DFT results

| crystal | symmetry | functional | average volume per atom [A^3/atom] |
|---|---|---|---|
| Ba2Al2Se5 | Pbca | r²SCAN+rVV10 | 28.6 |